DFT results

CsScCdCl6(11-20) surface (P312) (film 13.3 angstroms in thickness) was studied in GGA-PBEsol, where its electron affinity equals 3.87 eV. SrPtH4(001) surface (Immm) (film 3.5 angstroms in thickness) was studied in GGA-PBEsol, where its ionization potential equals 5.80 eV.